Computed values

ZrPd9Sb2 in #123, neutral zirconium on the antimony site, calculated in a cell of 24 atoms by LAK → N(E) within ~0.4 eV of EF 0.375 states/eV per atom
CuAgSi4P6 in Cm by SOGGA → volume per atom 18 A^3/atom
Ba4PtPd2 in I-42d, neutral Pd vacancy, 28-atom cell, from the pure elements by HSE06 (remark: doubtful: it includes the strain energy of another functional's geometry) → ΔEf 1.1 eV
MgAlGaGeN4 in Ima2 by LDA → enthalpy of mixing ΔH_mix from the Amm2 end members MgGa2GeN4 and MgAl2GeN4 0.438 meV per atom
Fr2Ni3S4 in #69 by HSE06 → calculated direct band gap 2.786 eV
Hg2Zn2OF6 in Fd-3m, neutral O vacancy, 44-atom cell by r2SCAN+D4 → calculated largest energy gap near the Fermi level 1.801 eV, calculated energy separation between the highest filled and lowest empty states 1.801 eV
TiTaFeCo in #216, neutral tantalum on the cobalt site, calculated in a cell of 32 atoms by r2SCAN+rVV10 (remark: doubtful) → net spin magnetization integrated over the cell 11.95 μ_B
MgZn3SSe3 in Cm, Au substituting for Mg, 1 in 4 by PET-OMat-S (machine-learned potential) → energy of substitution 3.2 eV
CdHg4Te5 in #44, (100) facet, film 9.2 angstroms in thickness by PBEsol → electron affinity χ 4.2 eV
Ni2ZrGe2 in #129, (100) facet, film 7.6 angstroms in thickness by r2SCAN+rVV10 → workfunction 4.2 eV
ScCr2Te4 in #12, (001) facet, film 18.4 angstroms in thickness by PBEsol → N(E) within ~0.2 eV of EF 0.580 states/eV per atom, DOS spin polarization near EF 52.08 %, largest on-site spin moment 3.437 μ_B
YCo2Si2 in #139, (100) facet, film 3.8 angstroms in thickness by r²SCAN → N(E) within ~0.2 eV of EF 0.867 states/eV per atom
WPd3 in #139, (100) facet, film 3.8 angstroms in thickness by WC → workfunction 5.0 eV
BaCdBiF in #129 by r²SCAN → formation enthalpy -1.9 eV per atom
Ba2SrLu4O9 in #146 by HSE06 → mass density 7.822 g/cc, mean NN distance 2.263 angstrom, a-axis lattice constant 5.968 angstrom, unit-cell edge length c 24.90 angstrom, mean bond length at the Ba site for 3-fold coordination 2.673 angstrom, mean bond length at the Sr site for 3-fold coordination 2.509 angstrom
Pb4SnTe5 in #71, (100) facet, film 9.1 angstroms in thickness by HSE03 → electron affinity χ 3.7 eV
Nb3B4 in C2/m, Cd substituting for Nb (7-fold site), 1 in 15 by PBEsol → energy of substitution 3.8 eV
TiCoAs in #62, (010) facet, film 7.3 angstroms in thickness by SevenNet-l3i5 (machine-learned potential) → γ_surf 1.7 J/m2
AgIBr2 in #12, (100) facet, film 3.7 angstroms in thickness by rMGGAC → electron affinity χ 4.3 eV
Nb3Se4 in P63/m, Li substituting for Nb, 1 in 12 by HSE06 → energy of substitution 0.3 eV
sodium disulfate in #2, neutral vacancy on the oxygen sublattice (site 7 of 7), vs. pure elements, 44 atoms/cell by LDA (remark: doubtful: it includes the strain energy of another functional's geometry) → ΔEf 2.7 eV
In7GaSe6S2 in #6, neutral oxygen interstitial defect, vs. pure elements, 32 atoms/cell by rVV10 → ΔEf -2.2 eV
Ag2SnSe3 in Imm2, (010) surface, 12.6 Å film by r²SCAN → calculated VBM–CBM gap 0.0 eV; vs measured: bulk Ag2SnSe3 (phase not stated): band gap 0.81 eV (293 K, photoelectric measurements)
strontium orthostannate in #138, vanadium dopant on a tin site, 1 in every 4 substituted by TM (remark: doubtful: it includes the strain energy of another functional's geometry) → energy of substitution -2.0 eV
CoIrSb2O8 in #2 by PBEsol → volume per atom 11 A^3/atom
HgZn2CdS4 in #6 by r²SCAN → bulk modulus B 66 GPa
calcium metagermanate in #148, (11-20) facet, film 7.7 angstroms in thickness by LDA (remark: doubtful: it includes the strain energy of another functional's geometry) → γ_surf 1.2 J/m2
Au6Sn2Bi in #15, (001) facet, film 3.5 angstroms in thickness by vdW-DF2 → N(E) within ~0.2 eV of EF 0.486 states/eV per atom
Ta5Mo3 in #25, neutral vacancy on the molybdenum sublattice (next to 4 Mo and 4 Ta), 32-atom supercell, Mo-rich conditions by MS-PBEl (remark: doubtful: it includes the strain energy of another functional's geometry) → ΔEf 3.9 eV
V3CrSe8 in #166 by r2SCAN+rVV10 → volume per atom 21 A^3/atom
Pd2Si in P31m, Pt substituting for Pd (4-fold site), 1 in 18 by MS0 (remark: doubtful: it includes the strain energy of another functional's geometry) → energy of substitution -0.1 eV
In5Sn2 in #12 by HSE06 → N(E) within ~0.4 eV of EF 0.440 states/eV per atom